Computed values

VMo₂CrN₄ [P-6m2] by PBE → density of states within about 0.2 eV of the Fermi energy 0.466 states/eV per atom
ZrS2 [Fd-3m] by SevenNet-0 (machine-learned potential) → formation enthalpy -1.49 eV per atom; vs observed: ZrS2 (α, P-3m1): formation enthalpy = -577.39 kJ/mol (298 K)
ZrTe5 [Cmcm], +2% uniaxial strain along [100] by PBE+D3(BJ) → total energy per atom referenced to zero strain 2.995 meV/atom, uniaxial stress (tension positive) 1.467 GPa
CsYTi₂O₆ [P4/mmm], at 10 GPa by r²SCAN → theoretical lowest direct bandgap 2.221 eV